Simulation summary

Formula  System  Method  Remark  Stable charge state across the a-In$_3$GaZn$_2$O$_8$ band gap [e]
Ga on Al's site near the interface of amorphous Al2O3 on amorphous In3GaZn2O8  5.1 Å into the amorphous Al2O3 from interface 1, at a site bonded to 5 O  r²SCAN  one site in one model; shallow levels aren't counted  0.00